Compound, Space group, System, Functional, Remark, Result
bare Ru(0001) surface, -, "reaction Ru(tmm)(CO)3 → Ru(tmm)(CO)2* + CO* (Ru(tmm)(CO)3 = tricarbonyl(trimethylenemethane)ruthenium) at a full inhibitor layer of methanethiol (bound by MeSH → CH3S* + ½ H2; 6.3 per nm²), surface cell area 1.57 nm², p = 10 Pa", transition-state theory on rev-vdW-DF2//r2SCAN+rVV10, "not checked against measurements; a spectator ligand has slipped on or left its metal; from a constrained structure, not a true saddle; the inhibitors move aside, over an unknown barrier; the product can fall back, so it assumes a further step that takes 1 s; the top may be a constrained point on the way into the layer; with estimated vibrations", "log10(r_net / s⁻¹) per site at 150 °C, competing reactions neglected -22.1; log10(r_net / s⁻¹) per site at 250 °C, competing reactions neglected -18.5; log10(r_net / s⁻¹) per site at 350 °C, competing reactions neglected -17.6"
"GaMe3 adsorbed on chlorinated rutile TiO2(110), with 2.6 terminal Cl and 2.6 bridging Cl per nm²", -, "coverage 0.87 per nm², reacted: split into GaCH3 (on Cl and O) and C2H6 (unbound), 2 Ga-C bonds opened and 1 C-C bond formed", r2SCAN+rVV10, "not checked against measurements; electrons probably enter the slab's conduction band, so it's sensitive to the cell and method; depends on the slab's thickness; other products may be lower", energy change on reactive adsorption of the gas-phase molecule (negative if exothermic) -2.72 eV
single Al-for-Ni substitution in the outermost atomic layer of the Ni-terminated (100) facet of δ-Ni2Si, -, lattice parameters b < a < c, rev-vdW-DF2, this method missed its lab check on pure metals; the clean slab may be magnetic, E_f(Al_Ni) vs. solid Al and FM bulk Ni -0.31 eV
"Si–O bond scission in Si(OH)3-OSiH3, a molecular model of SiO2, via acidic hydrolysis with H3O⁺ in water", -, "3 extra explicit H2O, [etchant] = 1 M, associative alternative to the lowest pathway found", LC-ωPBE-D3(BJ)/SMD//B3LYP-D4, "this method missed its lab check; probably too high, as the hydronium must stay beside the bond", "overall free-energy barrier ΔG‡ (25 °C, largest climb from the reactants or any earlier minimum) 92.3 kJ mol⁻¹"
4H-SiC (space group P6₃mc) in which Sb replaces 2.78% of the Si atoms (1.3×10²¹ cm⁻³), -, "periodically repeated neutral dopants, k site coordinated by 4 C, r2SCAN lattice constants of the pristine host, site symmetry 3m, no SOC", HSE06 on r2SCAN geometries, "not checked against measurements; another form is close in energy, and other methods may prefer it", number of conduction electrons per impurity atom 1
amorphous HfO2 with 6.7 OH per nm², -, "reaction O-H* + HfCp2Me2 → O-Hf(C5H5)2Me* + CH4 (HfCp2Me2 = bis(cyclopentadienyl)dimethylhafnium) at a full inhibitor layer of acetylacetone (enol) (bound by Hacac + OH* → C5H7O2* + H2O; 3.3 per nm²), 1.19 nm² cell", rev-vdW-DF2//r2SCAN+rVV10, "not checked against measurements; a surface atom is drawn up, over an unknown barrier; an unconfirmed saddle; one patch of a glass that a learned potential made", "transition-state energy relative to the separated reactants 1.66 eV; transition-state energy relative to the adsorbed state 2.22 eV; change in transition-state energy due to the inhibitor (inhibited − uninhibited, most favorable site on each) 1.93 eV"
polar orthorhombic (Pca21) HfO2 with Er on 6.25% of the cation sites and compensating vacancies on 1.56% of the O sites, -, "Hf30Er2O63 SQS (one configuration), (111) film, in-plane strain 0% biaxial, single domain, long axis labelled 1, polarization axis labelled 3 with its sense taken from the fluorite parent", r2SCAN+rVV10, not checked against measurements, stiffness coefficient C44 92 GPa; stiffness coefficient C55 87 GPa; stiffness coefficient C66 126 GPa
TiCl4 on fluorinated monoclinic ZrO2(001) with F_br at 7.5 nm⁻², -, "coverage 0.93 × 10¹⁴ cm⁻², molecular state", r2SCAN+rVV10, -, "min. d(Cl–Zr), adsorbate Cl to surface Zr 2.64 Å; min. d(Ti–O), adsorbate Ti to surface O 1.90 Å; largest change in d(Ti–Cl) from the free to the adsorbed molecule 0.251 Å"
monoclinic Y2Mo3Si4, #14, "geometry optimized at the r²SCAN level, axis convention c < a < b", r2SCAN + SOC + Boltzmann transport with a constant mean free path, not checked against measurements, "relative resistivity change in a transverse magnetic field (orbital effect, averaged over three axes, B times mean free path of 100 T nm) 4.1 %; relative resistivity change in a transverse magnetic field (orbital effect, averaged over three axes, B times mean free path of 1000 T nm) 110 %; longitudinal orbital magnetoresistance Δρ/ρ at Bℓ = 100 T nm, averaged over three axes 1.8 %; longitudinal orbital magnetoresistance Δρ/ρ at Bℓ = 1000 T nm, averaged over three axes 29 %"
gas-phase dissociation Al(iPr)2⁻ → Al(iPr) + iPr⁻, -, -, ωB97M-V//ωB97X-D3(BJ), not checked against measurements, 0 K dissociation energy 2.75 eV
fragmentation of surface-bound SiCl2N(C(CH3)(NCH(CH3)2))(CH(CH3)2) into surface-bound SiClN(C(CH3)(NCH(CH3)2))(CH(CH3)2) and one Cl adatom on silicon-terminated CoSi2(111), -, -, harmonic transition-state theory on RPBE//rev-vdW-DF2, -, "log10 k_f(200 °C) in s⁻¹ 8.7; log10 k_f(300 °C) in s⁻¹ 9.5; log10 k_f(400 °C) in s⁻¹ 10.1; log₁₀(k_−1/s⁻¹), reverse step, per site with θ = 1 for each reacting adsorbate, T = 300 °C 7.7"
mono-Cl-terminated Si(100)-(2×1) (one Cl bonded to each dimer atom), -, "etch step Cl2(g) → Cl (near the surface, with no covalent bond to it) + Cl (on a further Si), with none of the surface's bonds parted (the first reaction of Cl2 near the Si-Ge back bond of (*Ge)SiCl3; once the site has reacted with 2 Cl2; Ge in place of three of the site's Si neighbours), 1.18 nm² supercell", transition-state theory on r2SCAN+rVV10, this method missed its lab check on barriers; a higher saddle may lie on the way; another bond may react more easily; includes the strain of a crowded layer, log10 of the reaction rate per free site (s⁻¹) from the gas at 1 Torr and 25 °C -15.8; log10 of the reaction rate per free site (s⁻¹) from the gas at 1 Torr and 250 °C -7.9; log10 of the reaction rate per free site (s⁻¹) from the gas at 1 Torr and 600 °C -3.6; log10 of the rate constant (s⁻¹) from the adsorbed state at 25 °C -9.4; log10 of the rate constant (s⁻¹) from the adsorbed state at 250 °C -0.4
two-atom system of uncharged Ti and Pt in free space, -, "lowest electronic state found, relative to the separated-atom limit", scalar-relativistic r2SCAN, not checked against measurements, potential energy of interaction with the atoms 0.7 Å apart 696.6 eV; potential energy of interaction with the atoms 0.8 Å apart 399.2 eV; potential energy of interaction with the atoms 0.9 Å apart 235.1 eV
"amorphous SiO2 with a methylated surface, used as a model of SiOCH, having 2.8 Si-CH3 and 1.4 OH per square nanometer", -, "reaction [C4H9O3P]H* + Ru(EtCp)(dmpd) → [C4H9O3P]Ru(EtCp)* + Hdmpd (Ru(EtCp)(dmpd) = (2,4-dimethylpentadienyl)(ethylcyclopentadienyl)ruthenium) at a full inhibitor layer of butylphosphonic acid (bound by BuPO3H2 + OH* → PC4H10O3* + H2O; 0.7 per nm²), surface cell area 1.45 nm²", optB88-vdW//r2SCAN+rVV10, not checked against measurements; one patch of a glass that a learned potential made; the slab may have a lower form, ΔE_rxn (separated reactants → adsorbed products) -0.56 eV; E(separated products) − E(separated reactants) 0.56 eV
the aqueous equilibrium [Co(HO2)2(H2O)3] + HO2⁻ ⇌ [Co(HO2)3(H2O)3]⁻, -, "ligand, in any protonation state: peroxide", PBE0-D3(BJ)/SMD//B3LYP-D4 with no outer waters, the same calculation in ωB97M-V/SMD missed its lab check; the method's mean absolute error on like measurements is 8.8 log units, log10 of the stability constant at 25 °C 4.8
"palladium-doped penta-PdSe2 monolayer, palladium on the selenium site, free-standing", -, -, r2SCAN+rVV10, not checked against measurements, "formation energy when neutral (from fcc Pd and solid Se) 2.13 eV; E_f (q = 0, Se-rich) 2.64 eV; E_f (q = 0, Pd-rich) 1.88 eV"
elementary step SiIN(CH3)2* → N(CH3)2* + SiI* over the Si termination of hexagonal MoSi2(10-11), -, -, RPBE//rev-vdW-DF2, not checked against measurements, "reaction energy E_rxn, non-interacting separate adsorbates -0.28 eV"
gas-phase reaction BF3(OH2) → BF3 + H2O, -, -, a collision-limit estimate on PBE0-D3(BJ), not checked against measurements, upper limit of log10 k∞ (k∞ in s⁻¹) at 200 °C 13.0
amorphous In-Ga-Zn-O (In:Ga:Zn = 3:1:2), -, "O atom (bonded to 2 In and 1 Zn; to 2 In, 1 Ga and 1 Zn without the defect; 1.69 Å from the defect) at an O vacancy (charge +2; the missing O was bonded to 2 In and 2 Zn; nearest metals Zn at 1.9 Å, In at 2.2 Å, In at 2.3 Å, Zn at 2.5 Å and In at 3.6 Å)", DFT-r2SCAN, such values missed their lab check; a learned potential made the glass, ¹⁷O quadrupolar coupling constant C_Q -1.84 MHz; EFG asymmetry parameter η 0.41
second transition state in the aqueous cleavage of the Si-O bond of SiF3-OSi(OH)3 (a cluster model of SiO2) by water (helped by NH4⁺), -, "3 further explicit waters, etchant at 1 mol/L, associative path; at this point: H transfer", ωB97M-V/SMD//B3LYP-D4, -, Si-O Wiberg bond order (bond to the leaving group) 0.67; intrinsic atomic orbital (IAO) charge on the Si center 2.02 e; partial charge on the leaving oxygen from intrinsic atomic orbital analysis -1.03 e
alpha-GaN, -, molybdenum incorporated on the gallium sublattice, DD-RSH-CAM, a further charge may be stable, highest thermodynamically stable charge state 3 e; q_min (lowest stable charge state) 0.00 e
gas-phase reaction S(OMe)2 → SH(OMe) + HCHO, -, -, ωB97M(2)//PBE0-D3(BJ), not checked against measurements, "ΔH^‡(298 K), single step 343.6 kJ mol⁻¹"
Sb substituting for Si at the coincidence interface of tetragonal MoSi2(110) with Si-terminated 3C-SiC(111), -, "area per solute 0.71 nm², supercell with 4:9 surface cells, rotation angle 0.1°, in-plane strains in SiC of -2% and -2.3%", RPBE, "the same calculation in r2SCAN missed its lab check; an idealized interface, with no sites tried inside the SiC", "solute-induced change in the work of separation per solute atom in the Rice-Wang model, solute on the MoSi2 side after fracture (negative = embrittling) -1.44 eV"
hydrolysis of the Ge-H bond of Ge(SiH3)(OH)2-H (SiGe cluster model) in water, -, "+3 explicit H2O, pure H2O, associative", ωB97M-V/SMD//B3LYP-D4, this method missed its lab check, Gibbs free energy of the reactant complex relative to the separated reactants at 25 °C 12.4 kJ mol⁻¹; free energy of the adduct intermediate relative to the isolated reactants at 25 °C 98.8 kJ mol⁻¹; free energy of the second transition state (Ge–H bond breaking and hydrogen transfer) with respect to the isolated reactants at 25 °C 141.9 kJ mol⁻¹; Gibbs energy ΔG of the post-reactive complex relative to the reactants at infinite separation (25 °C) -8.3 kJ mol⁻¹